DFT results

r²SCAN+rVV10 run on trigonal CaCd2As2 in P-3m1, #164 finished: effective hole mass mh* along the direction of largest mass = 0.60 m0, separation ΔE between the top valence band and the next lower band at the hole band edge = 0.00 eV, smallest splitting between the lowest and next conduction bands near the conduction band minimum = 0.31 eV, smallest separation ΔE_min to the next band for near-edge hole states = 0.00 eV, heavier-carrier mean m* = 0.38 m0
r²SCAN+rVV10 run on orthorhombic RbCuSe in Cmcm, #63 finished: formation energy per atom = -0.7 eV per atom